We ran r2SCAN+D4 on YbAl2GeTe5 (R3m) and found that its ρ is 5.51 g/cm3, its energy above the lowest-energy combination of other phases is 82 meV/atom and its density of states at the Fermi energy is 0.43 per eV per atom.
We ran r²SCAN on Ga3ZnMo6N2 (R32) and found that its ρ is 9.26 g/cm3, its energy above the lowest-energy combination of other phases is 123 meV/atom, its cohesive energy per atom is 4.64 eV per atom and its density of states at the Fermi energy is 0.71 per eV per atom.
When Ga2Zn5O8 (R3m) is calculated with r²SCAN, the ρ is 5.85 g/cm3 and the cohesive energy per atom is 4.14 eV per atom.
When ZrAcO2N (Pnma) is calculated with PBEsol, the ρ is 8.42 g/cm3.
We ran PBEsol on Ta48Ge15Sb (P1) and found that its ρ is 15.03 g/cm3, its energy above the lowest-energy combination of other phases is 13 meV/atom and its density of states at the Fermi energy is 0.54 per eV per atom.
When Sn3NiLa (Cmmm) is calculated with r²SCAN, the ρ is 7.53 g/cm3, the energy above the lowest-energy combination of other phases is -26 meV/atom, the cohesive energy per atom is 4.26 eV per atom and the density of states at the Fermi energy is 0.31 per eV per atom.
Measurements on SnHf3C2 (P63/mmc) find a density of 12.3 g/cm³ (theoretical density from lattice parameters). We ran r²SCAN on SnHf3C2 MAX phase and found that its ρ is 11.94 g/cm3, its energy above the lowest-energy combination of other phases is -16 meV/atom, its cohesive energy per atom is 7.21 eV per atom and its density of states at the Fermi energy is 0.26 per eV per atom.
When TiHf2KN4 (Pm) is calculated with PBEsol, the ρ is 8.38 g/cm3, the energy above the lowest-energy combination of other phases is 83 meV/atom and the density of states at the Fermi energy is 0.21 per eV per atom.
We ran r2SCAN+rVV10 on NaSbN2 (Pna21) and found that its ρ is 4.66 g/cm3, its energy above the lowest-energy combination of other phases is 268 meV/atom and its cohesive energy per atom is 3.35 eV per atom.
Experimentally, NbTe2 (hexagonal) has a density of 7.6 g/cm³ (298 K). When 2H-niobium ditelluride is calculated with r2SCAN+rVV10, the ρ is 7.02 g/cm3, the cohesive energy per atom is 4.47 eV per atom and the density of states at the Fermi energy is 0.471 per eV per atom.
In the lab, ZnV2O6 (C2) shows a density of 4350 kg/m³. When ZnV2O6 (Pbcn) is calculated with r²SCAN, the ρ is 4.84 g/cm3, the energy above the lowest-energy combination of other phases is 11 meV/atom and the cohesive energy per atom is 5.42 eV per atom.
We ran r²SCAN on InBa3As3 (Pnma) and found that its ρ is 5.24 g/cm3, its energy above the lowest-energy combination of other phases is -38 meV/atom and its cohesive energy per atom is 3.67 eV per atom.
Experiment gives ScAlO3 (Pnma) a density of 4.28 g/cm³ (perovskite). We ran r²SCAN on orthorhombic perovskite scandium aluminate and found that its ρ is 4.30 g/cm3, its energy above the lowest-energy combination of other phases is 14 meV/atom and its cohesive energy per atom is 6.79 eV per atom.
When Ca3GeSe2S2 (P3_1) is calculated with r2SCAN+rVV10, the ρ is 3.56 g/cm3, the energy above the lowest-energy combination of other phases is 39 meV/atom and the cohesive energy per atom is 4.63 eV per atom.
When Zr2Si2SbTe (P4/nmm) is calculated with r²SCAN, the ρ is 6.25 g/cm3, the energy above the lowest-energy combination of other phases is 8 meV/atom, the cohesive energy per atom is 5.02 eV per atom and the density of states at the Fermi energy is 0.21 per eV per atom.
When AlTiGe (P4/nmm) is calculated with r²SCAN, the ρ is 4.91 g/cm3, the energy above the lowest-energy combination of other phases is 49 meV/atom, the cohesive energy per atom is 4.50 eV per atom and the density of states at the Fermi energy is 0.49 per eV per atom.
We ran r²SCAN on CmHf6TaO16 (P1) and found that its ρ is 10.10 g/cm3, its energy above the lowest-energy combination of other phases is 43 meV/atom and its cohesive energy per atom is 7.64 eV per atom.
As measured, Al2Si2O7 (metakaolinite) has a density of 2.6 g/cm³ (298 K). When Al2Si2O7 (C2/m) is calculated with r²SCAN, the ρ is 3.43 g/cm3, the energy above the lowest-energy combination of other phases is 81 meV/atom and the cohesive energy per atom is 6.38 eV per atom.
We ran r²SCAN on Zr2NaPS2 (P-3m1) and found that its ρ is 4.26 g/cm3, its cohesive energy per atom is 5.35 eV per atom and its density of states at the Fermi energy is 0.259 per eV per atom.
We ran r²SCAN on Fe4CoAs4H (I4/m) and found that its ρ is 7.05 g/cm3, its energy above the lowest-energy combination of other phases is 117 meV/atom, its cohesive energy per atom is 3.74 eV per atom and its density of states at the Fermi energy is 0.57 per eV per atom.
When Mo7Ta16CrO48 (Cm) is calculated with r2SCAN+U, the ρ is 8.53 g/cm3 and the energy above the lowest-energy combination of other phases is 134 meV/atom.
When Pt4Ge8P (Pm-3m) is calculated with r²SCAN, the ρ is 9.94 g/cm3, the cohesive energy per atom is 4.38 eV per atom and the density of states at the Fermi energy is 0.467 per eV per atom.
When Pd2Hg5 (Ibam) is calculated with r²SCAN, the ρ is 14.20 g/cm3, the energy above the lowest-energy combination of other phases is 124 meV/atom, the cohesive energy per atom is 1.53 eV per atom and the density of states at the Fermi energy is 0.38 per eV per atom.
When Mn8Ca7Si17O48 (P1) is calculated with r2SCAN+U, the ρ is 3.49 g/cm3 and the energy above the lowest-energy combination of other phases is 54 meV/atom.
When SnHgLi2Se4 (Pmn21) is measured, the density is 5.219 g/cm³ (single crystal, calculated from X-ray cell). We ran r2SCAN+rVV10 on SnHgLi2Se4 (Pmn2_1) and found that its ρ is 5.20 g/cm3, its energy above the lowest-energy combination of other phases is -12 meV/atom and its cohesive energy per atom is 3.07 eV per atom.
We ran r²SCAN on Ti9C8As2 (P-3m1) and found that its ρ is 4.93 g/cm3, its energy above the lowest-energy combination of other phases is 37 meV/atom, its cohesive energy per atom is 6.63 eV per atom and its density of states at the Fermi energy is 0.22 per eV per atom.
When Bi8ZnNi3Mn16 (P422) is calculated with r²SCAN, the ρ is 8.46 g/cm3, the energy above the lowest-energy combination of other phases is 27 meV/atom, the cohesive energy per atom is 3.12 eV per atom and the density of states at the Fermi energy is 0.21 per eV per atom.
When Au3PdY2 (P4mm) is calculated with LDA, the ρ is 12.61 g/cm3 and the density of states at the Fermi energy is 0.36 per eV per atom.
We ran r2SCAN+rVV10 on Cu2TeSe2 (C2) and found that its ρ is 6.49 g/cm3, its energy above the lowest-energy combination of other phases is 70 meV/atom and its cohesive energy per atom is 3.32 eV per atom.
We ran r2SCAN+rVV10 on Sn8Cd7Cu16EuTe24S8 (Cm) and found that its ρ is 5.87 g/cm3, its energy above the lowest-energy combination of other phases is 56 meV/atom and its cohesive energy per atom is 3.30 eV per atom.
We ran r2SCAN+rVV10 on RuGe20Te2 (P-3m1) and found that its ρ is 5.67 g/cm3, its energy above the lowest-energy combination of other phases is 41 meV/atom and its cohesive energy per atom is 4.05 eV per atom.
When potassium lanthanum sulfide (R-3m) is calculated with r2SCAN+rVV10, the ρ is 3.51 g/cm3, the energy above the lowest-energy combination of other phases is -108 meV/atom and the cohesive energy per atom is 5.02 eV per atom.